DFT results

HSE06 on r²SCAN+rVV10 geometries gives flat-constrained layered hexagonal Al$_{0.67}$Sc$_{0.33}$N with 8.33% As substitution on the anion sublattice (stress-free, Al$_{32}$Sc$_{16}$N$_{44}$As$_4$ SQS supercell, one configuration) (remark: not checked against measurements) a highest filled level relative to the wurtzite phase's (aligned at the anions) of 0.83 eV and a lowest empty level relative to the wurtzite phase's (aligned at the anions) of -0.07 eV.

HSE06 on r²SCAN+rVV10 geometries predicts that zinc blende AlN with Sr on 8.33% of the cation sites and Zr on 8.33% of the cation sites (stress-free, one quasi-random Al40Sr4Zr4N48 cell) (remark: not checked against measurements) has a highest filled level relative to the wurtzite phase's (aligned at the anions) of -0.09 eV and a lowest empty level relative to the wurtzite phase's (aligned at the anions) of -0.37 eV.

HSE06 on r²SCAN+rVV10 geometries predicts that rock salt Al0.75Sc0.25N with Mg on 4.17% of the cation sites and Si on 4.17% of the cation sites (stress-free, one quasi-random Al32Sc12Si2Mg2N48 cell) (remark: not checked against measurements) has a highest filled level relative to the wurtzite phase's (aligned at the anions) of 0.96 eV and a lowest empty level relative to the wurtzite phase's (aligned at the anions) of -0.48 eV.

HSE06 on r²SCAN+rVV10 geometries predicts that zinc blende AlN co-doped with 4.17% Ga and 4.17% Gd on the cation sites (stress-free, Al$_{44}$Ga$_2$Gd$_2$N$_{48}$ SQS supercell, one configuration) (remark: not checked against measurements; 4f levels left out) has a highest filled level relative to the wurtzite phase's (aligned at the anions) of -0.02 eV and a lowest empty level relative to the wurtzite phase's (aligned at the anions) of -0.87 eV.

HSE06 on r²SCAN+rVV10 geometries predicts that rock salt AlN with Be on 4.17% of the cation sites and Zr on 4.17% of the cation sites (stress-free, one quasi-random Al44Be2Zr2N48 cell) (remark: not checked against measurements) has a highest filled level relative to the wurtzite phase's (aligned at the anions) of 0.79 eV and a lowest empty level relative to the wurtzite phase's (aligned at the anions) of -0.27 eV.

HSE06 on r²SCAN+rVV10 geometries predicts that rock-salt ZnO co-doped with 4.17 at.% Na and 4.17 at.% Al (cation basis) (stress-free, Zn$_{44}$Na$_2$Al$_2$O$_{48}$ SQS supercell, one configuration) (remark: not checked against measurements) has a highest filled level relative to the wurtzite phase's (aligned at the anions) of 0.03 eV and a lowest empty level relative to the wurtzite phase's (aligned at the anions) of 0.28 eV.

HSE06 on r²SCAN+rVV10 geometries predicts that sphalerite-structure BeO:Mg (41.7 at.% of cations) (stress-free, Be$_{28}$Mg$_{20}$O$_{48}$ SQS supercell, one configuration) (remark: not checked against measurements) has a highest filled level relative to the wurtzite phase's (aligned at the anions) of -0.22 eV and a lowest empty level relative to the wurtzite phase's (aligned at the anions) of -0.14 eV.

HSE06 on r²SCAN+rVV10 geometries gives flat-constrained layered hexagonal Al$_{0.75}$Sc$_{0.25}$N with 4.17% P substitution on the anion sublattice (stress-free, Al$_{36}$Sc$_{12}$P$_2$N$_{46}$ SQS supercell, one configuration) (remark: not checked against measurements) a highest filled level relative to the wurtzite phase's (aligned at the anions) of 1.16 eV and a lowest empty level relative to the wurtzite phase's (aligned at the anions) of -0.20 eV.

HSE06 on r²SCAN+rVV10 geometries predicts that zinc blende AlN co-doped with 4.17% In and 4.17% La on the cation sites (stress-free, Al$_{44}$In$_2$La$_2$N$_{48}$ SQS supercell, one configuration) (remark: not checked against measurements) has a highest filled level relative to the wurtzite phase's (aligned at the anions) of -0.03 eV and a lowest empty level relative to the wurtzite phase's (aligned at the anions) of -0.40 eV.

HSE06 on r²SCAN+rVV10 geometries predicts that rock-salt AlN co-doped with 4.17 at.% Li and 8.33 at.% Hf (cation basis) (stress-free, Al$_{42}$Hf$_4$Li$_2$N$_{48}$ SQS supercell, one configuration) (remark: not checked against measurements) has a highest filled level relative to the wurtzite phase's (aligned at the anions) of 0.16 eV and a lowest empty level relative to the wurtzite phase's (aligned at the anions) of -0.95 eV.

HSE06 on r²SCAN+rVV10 geometries predicts that zinc blende Al$_{0.67}$Sc$_{0.33}$N co-doped with 2.08% Zn and 2.08% Ti on the cation sites (stress-free, Al$_{30}$Sc$_{16}$TiZnN$_{48}$ SQS supercell, one configuration) (remark: not checked against measurements) has a highest filled level relative to the wurtzite phase's (aligned at the anions) of 0.02 eV and a lowest empty level relative to the wurtzite phase's (aligned at the anions) of -0.51 eV.

HSE06 on r²SCAN+rVV10 geometries gives vacancy-compensated Si-doped zinc-blende Zn$_{0.67}$Mg$_{0.33}$O (Si on 4.17% and vacancies on 4.17% of cation sites) (stress-free, Zn$_{28}$Mg$_{16}$Si$_2$O$_{48}$ SQS supercell, one configuration) (remark: not checked against measurements) a highest filled level relative to the wurtzite phase's (aligned at the anions) of 0.00 eV and a lowest empty level relative to the wurtzite phase's (aligned at the anions) of -0.17 eV.

HSE06 on r²SCAN+rVV10 geometries predicts that rock-salt GaN co-doped with 4.17 at.% Sr and 4.17 at.% Ti (cation basis) (stress-free, Ga$_{44}$Sr$_2$Ti$_2$N$_{48}$ SQS supercell, one configuration) (remark: not checked against measurements) has a highest filled level relative to the wurtzite phase's (aligned at the anions) of 0.06 eV and a lowest empty level relative to the wurtzite phase's (aligned at the anions) of -1.11 eV.

HSE06 on r²SCAN+rVV10 geometries gives rock-salt AlN co-doped with 4.17 at.% In and 4.17 at.% Lu (cation basis) (stress-free, Al$_{44}$In$_2$Lu$_2$N$_{48}$ SQS supercell, one configuration) (remark: not checked against measurements) a highest filled level relative to the wurtzite phase's (aligned at the anions) of 0.86 eV and a lowest empty level relative to the wurtzite phase's (aligned at the anions) of 1.06 eV.